First-principles data

- monoclinic HfO2 (P21/c), Ti on Hf's site next to a vacancy of O, charge -2, spin 1, on the O site with 4 Hf at a mean 2.20 Å, about C1 symmetry, nucleus: Ti with 6 O at 2.13 to 2.29 Å, part of the defect and with the most spin: PBEsol on HSE06 geometries (remark: not checked against measurements; the sign means little, as η is near 1) quadrupole coupling constant eQV_zz/h for titanium-47 15.5 MHz
- polar orthorhombic (Pca21) Hf0.5Zr0.5O2 with La on 3.12% of the cation sites and F on 1.56% of the anion sites, stress-free, one quasi-random Zr16Hf15LaO63F cell, single domain, axis 1 the long one and 3 along the polarization as counted from fluorite: PBEsol (remark: not checked against measurements) piezoelectric charge constant d33 -2.5 pm/V, piezoelectric charge constant d31 -2.8 pm/V, piezoelectric charge constant d32 -2.2 pm/V, piezoelectric charge constant d15 -3.1 pm/V, piezoelectric charge constant d24 8.8 pm/V, d33,f piezo coefficient of a clamped thin film (c-axis direction) -4.13 pm/V
- zinc-blende SiC, boron-for-silicon substitution, 3C polytype, charge 0, spin 1/2, about C3v symmetry, nucleus: Si with 4 C at 1.88 to 1.91 Å, 4.9 Å from the atom with the most spin, mean of 3 alike: DD-PBE0 on HSE06 geometries Voronoi spin population of the atom 0.009 electrons
- gas-phase reaction Nb(OiPr)5 + NH3 → Nb(NH2)(OiPr)4 + iPrOH: r2SCAN-D4//PBE0-D3(BJ) (remark: not checked against measurements) ΔH_298K for the reaction 52.4 kJ mol⁻¹
- InGaZnO₄ in the amorphous phase, O atom (neighbours Ga at 1.98 Å (which has 4 O), In at 2.10 Å (5 O), Zn at 2.14 Å (4 O), In at 2.18 Å (5 O); 2.45 Å from the defect) at interstitial H (charge -1; as H on metal; nearest metals Zn at 1.7 Å, Ga at 1.8 Å, Zn at 2.7 Å, Ga at 2.9 Å and Zn at 3.0 Å): HSE06 ΔSCF on r2SCAN geometries (remark: not checked against measurements; a learned potential made the glass; usually not the lowest form at this charge; without the cell's charged background, about 0.2 eV higher per unit of positive charge) ΔBE(O 1s) relative to the O mean in the defect-free film -0.12 eV
- α-cristobalite SiO₂(101) with 4.9 single Si-OH groups per nm², reaction O-H* + Zr(NEtMe)4 → O-Zr(NEtMe)3* + HNEtMe (first ligand exchange), cell cross-section 1.63 nm² parallel to the surface: r2SCAN+rVV10 (remark: other bonds change too) zero-point energy correction to the reaction energy from the separated reactants to the separated products 0.07 eV
- a-Si₃N₄ surface bearing 4.3 NH₂ groups and 4.3 NH groups per nm², reaction N-H* + HfCp(NMe2)3 → N-Hf(C5H5)(NMe2)2* + HNMe2 (HfCp(NMe2)3 = (cyclopentadienyl)tris(dimethylamido)hafnium) at a full inhibitor layer of butylamine (bound by BuNH2 → C4H11N*; 1.7 per nm²), surface cell area 1.16 nm², p = 10 Pa: transition-state theory on HSE06-D3(BJ)//r2SCAN+rVV10 (remark: not checked against measurements; an unconfirmed saddle; its edge-sharing tetrahedra may be unusually reactive; one patch of a glass that a learned potential made; the slab has a lower form; with estimated vibrations) log10 of the forward rate constant from the adsorbed state (s⁻¹) at 250 °C -0.2
- fragmentation of gaseous Si₂H₃ into SiH₂ and SiH⁻ upon electron capture, parent molecule: disilenyl radical: ωB97M-V//ωB97X-D3(BJ) (remark: not checked against measurements) thermochemical threshold at 0 K 1.21 eV
- clean Cu(111) surface, Zn atom (in CH3Zn; bonded to C, and to 3 Cu of the surface) of reacted ZnMe2 (split into CH3Zn (on Cu) and CH3 (on Cu)), θ = 1.14 nm⁻²: r2SCAN ΔSCF on r2SCAN+rVV10 geometries (remark: not checked against measurements; other products may be lower) core-level Zn 2p3/2 binding-energy shift (relative to Zn bonded to 2 C in gaseous ZnMe2, after adding the adsorbate-free surface's work function) -2.58 eV, initial-state part of the Zn 2p3/2 shift (relative to Zn bonded to 2 C in gaseous ZnMe2, after adding the adsorbate-free surface's work function) 0.62 eV, final-state (screening) part of the Zn 2p3/2 shift (relative to Zn bonded to 2 C in gaseous ZnMe2, after adding the adsorbate-free surface's work function) -3.20 eV
- Ca:ZrO₂ in the antipolar Pbca phase, 9.38 cation% Ca, with compensating V_O on 4.69% of O sites, relaxed lattice parameters and positions (zero stress), one Zr₂₉Ca₃O₆₁ SQS, no configurational averaging: r2SCAN+rVV10 (remark: not checked against measurements) smallest pseudocubic lattice constant 5.088 Å, second-longest pseudocubic lattice parameter 5.145 Å, length of the longest pseudocubic cell edge 5.216 Å
- bond scission of adsorbed Ta(CO)₄ that gives Ta(CO)₃* and CO* on the Si-terminated (101̄2) surface of TaSi₂: r2SCAN+rVV10//rev-vdW-DF2 (remark: the same calculation in rev-vdW-DF2 missed its lab check; the surface itself rearranges; the barrier may be too low, as DFT didn't follow the whole path) intrinsic activation energy of the surface step, from the adsorbed reactant 0.36 eV
- a-InGaZnO (In:Ga:Zn = 3:1:1), O atom (bonded to 4 In; 3.23 Å from the defect) at an O vacancy holding one H (charge -1; as H on metal; the missing O was bonded to 3 In and 1 Ga; nearest metals Ga at 1.7 Å, In at 2.4 Å, In at 2.6 Å, In at 2.9 Å and In at 3.4 Å): r2SCAN (remark: such values missed their lab check; a learned potential made the glass; it may ionize in a larger cell; metals trap two of the electrons, and in HSE06 such forms are almost never as stable as charge +1; includes a lasting rearrangement of the glass) ¹⁷O quadrupole coupling C_Q (eQV_zz/h) 2.15 MHz, quadrupolar asymmetry parameter ηQ 0.73
- gaseous SnF4(OMe2)⁻, doublet, in loosely held pieces, anion of: (dimethyl ether)tetrafluorotin: ωB97X-D3(BJ) E_ZPE 2.385 eV
- diamond cubic Si, silicon-vacancy-assisted migration of silicon-site aluminum, path: the lowest for long-range travel, charge 0: r2SCAN migration energy barrier 1.55 eV
- AlEt3 adsorbed on bare α-Al2O3(0001), coverage 0.73 per nm², reacted: split into AlC2H5 (on O) and 2 × C2H5 (on Al), 2 Al-C bonds opened: rev-vdW-DF2//r2SCAN+rVV10 (remark: not checked against measurements; counts from the monomer, though the vapour can be largely dimers; other products may be lower) energy change on reactive adsorption of the gas-phase molecule (negative if exothermic) -4.32 eV
- the gas-phase dissociative electron attachment e⁻ + Si2Br6 → SiBr3SiBr2⁻ + Br, parent molecule: hexabromodisilane: ωB97M-V//ωB97X-D3(BJ) (remark: not checked against measurements) thermochemical threshold at 0 K 0.33 eV
- parallel bilayer of PtSe2 with its upper layer shifted 5/12 of the cell's long diagonal from AbC CaB stacking, sites lettered from the bottom, anions in capitals, AbC AbC is at 1/3: r2SCAN+rVV10 (remark: not checked against measurements) E − E(AbC AbC) 18.51 meV per unit cell, spacing of the atomic planes bounding the van der Waals gap 3.025 Å
- pseudomorphic Au on Ag(100): r2SCAN+rVV10 (remark: this method missed its lab check on wetting) ΔEf (ML 1) per atom vs. unstrained bulk metal, negative for wetting -0.11 eV, energy change per atom on transferring metal from its unstrained bulk to monolayer 2 0.06 eV, energy change per atom on transferring metal from its unstrained bulk to monolayer 3 0.02 eV, change in surface energy on adding the first monolayer, relative to the bulk metal -0.21 J/m^2, Eb per atom at 1 ML vs. free atoms (positive = bound) 3.93 eV, ΔE_bury per atom (first ML beneath one substrate layer) -0.02 eV
- clean Co(0001) surface, surface Co atom (bonded to 9 Co, and to C of the adsorbate; level with the adsorbate-free surface's top heavy atom; one of 3 alike) beside reacted SiMe3Cl (split into C2H6Si (on Co), CH3 (on Co) and Cl (on Co)), θ = 1.19 nm⁻²: RPBE ΔSCF on r2SCAN+rVV10 geometries (remark: its lab check passed, but had no case like this; other products may be lower; about the mean of a spin-split line) ΔBE(Co 2p3/2) vs. the substrate peak -0.13 eV
- Kr–Rh pair (neutral atoms, isolated), lowest electronic state found, positive when Rh carries the partial positive charge: scalar-relativistic r2SCAN dipole moment with the atoms 1.3 Å apart 0.90 D, dipole moment with the atoms 1.4 Å apart 0.90 D, dipole moment with the atoms 1.5 Å apart 0.79 D, dipole moment with the atoms 1.6 Å apart 0.63 D, dipole moment with the atoms 1.8 Å apart 0.69 D, dipole moment with the atoms 2 Å apart 0.21 D
- Pt5AgSi (P4/mmm): r2SCAN (remark: not checked against measurements) square of the intraband plasma energy along the a axis 37.3 eV², (ħω_p,c)² 34.6 eV²
- the reaction AlI2* → AlI* + I* on Al/Ni-terminated NiAl(110): harmonic transition-state theory on rev-vdW-DF2 (remark: this method missed its lab check on barriers) log10 of the forward rate coefficient in s⁻¹ at 200 °C 11.2, log10 of the forward rate coefficient in s⁻¹ at 300 °C 11.4, log10 of the forward rate coefficient in s⁻¹ at 400 °C 11.5, base-10 logarithm of the per-site reverse rate constant in s⁻¹ at 300 °C and unit coverages 10.5
- Al₇BN₈ (Cm), tungsten-for-aluminum substitution, chemically ordered alloy, 4b site, 4 N neighbors, mean bond length 1.90 Å: HSE06 minimum W–N interatomic distance in charge state +3 1.81 Å, tungsten displacement from the lattice site in the +3 charge state 0.13 Å, minimum W–N interatomic distance in charge state +2 1.81 Å, tungsten displacement from the lattice site in the +2 charge state 0.16 Å, minimum W–N interatomic distance in charge state +1 1.92 Å, tungsten displacement from the lattice site in the +1 charge state 0.21 Å
- O atom loss from gaseous NbO(OH)₂ to form Nb(OH)₂: r2SCAN-D4//ωB97X-D3(BJ) (remark: not checked against measurements) bond dissociation energy at 0 K 7.40 eV
- the aqueous cleavage of the Si-N bond of Si(NHSiH3)3-NH2 (a cluster model of silicon nitride) by F⁻ with NH4⁺, 3 further explicit waters, etchant at 1 mol/L, its parts already together, an alternative to the lowest path found, associative path: LC-ωPBE-D3(BJ)/SMD//B3LYP-D4 (remark: this method missed its lab check; ωB97M-V's Si-N barriers are far below those from measured etch rates) largest free energy barrier at 25 °C measured from the reactants or any preceding minimum 55.8 kJ mol⁻¹
- the gas-phase reaction Se(OH)2 → Se(OH) + OH: a collision-limit estimate on ωB97M(2)//PBE0-D3(BJ) (remark: not checked against measurements) maximum possible log10 k∞ at 200 °C, k∞ in s⁻¹ -14.3, maximum possible log10 k∞ at 300 °C, k∞ in s⁻¹ -8.7, maximum possible log10 k∞ at 400 °C, k∞ in s⁻¹ -4.8
- wurtzite AlN with O on 6.25% of the anion sites and compensating vacancies on 2.08% of the cation sites, (0001) film at +3% biaxial strain, Al47N45O3 cell, single domain: LDA (remark: not checked against measurements) piezoelectric stress constant e33 2.35 C/m2, piezoelectric stress constant e31 -0.65 C/m2, piezoelectric stress constant e15 -0.18 C/m2, e31,f -1.66 C/m2
- step from cyclo[CH₂CH₂CHCHCH₂CHCHCH]* and O* (initial state) to cyclo[CCH₂CH₂CHCHCH₂CHCH]* and OH* (final state) on the Rh(211) facet: harmonic transition-state theory on optB88-vdW//rev-vdW-DF2 (remark: the same calculation in rev-vdW-DF2 missed its lab check on barriers) log10 of the forward rate constant in s⁻¹ at 200 °C, per site at unit coverages 1.3, log10 of the forward rate constant in s⁻¹ at 300 °C, per site at unit coverages 3.3, log10 of the forward rate constant in s⁻¹ at 400 °C, per site at unit coverages 4.7, base-10 logarithm of the per-site reverse rate constant in s⁻¹ at 300 °C and unit coverages 0.5
- clean W(110) surface, MoCl5 adsorbed on a full inhibitor layer of 2,2,6,6-tetramethyl-3,5-heptanedione (enol) (bound by Hthd → C11H19O2* + ½ H2; 1.3 per nm²), cell footprint 1.48 nm²: transition-state theory on optB88-vdW//r2SCAN+rVV10 (remark: not checked against measurements; with estimated vibrations) Arrhenius activation energy Ea,des for desorption of the intact molecule, T = 400 °C 2.48 eV, base-10 logarithm of the rate constant for desorption of the intact molecule in s⁻¹ at 250 °C -5.3, base-10 logarithm of the rate constant for desorption of the intact molecule in s⁻¹ at 400 °C 0.1, base-10 logarithm of the rate constant for desorption of the intact molecule in s⁻¹ at 550 °C 3.5
- gas-phase dissociative electron attachment e⁻ + SbH2(tBu) → SbH2⁻ + tBu: CCSD(T)//ωB97X-D3(BJ) (remark: not checked against measurements) thermochemical threshold at 0 K 0.76 eV
- polar orthorhombic (Pca21) ZrO2 with Al on 3.12% of the cation sites, Sc on 3.12% of the cation sites and compensating vacancies on 1.56% of the O sites, stress-free, one quasi-random Zr30AlScO63 cell: LDA (remark: not checked against measurements) theoretical bandgap (counting any defect levels) 3.54 eV
- monoclinic ZrO2 (P21/c), interstitial H next to interstitial H, charge -1, spin 1/2, about C1 symmetry, nucleus: Zr with 7 O at 2.04 to 2.31 Å, 4.01 Å from the atom with the most spin: HSE06 (remark: not checked against measurements; this charge is never the stable one) quadrupolar coupling constant of ⁹¹Zr -27.2 MHz, electric field gradient asymmetry parameter 0.44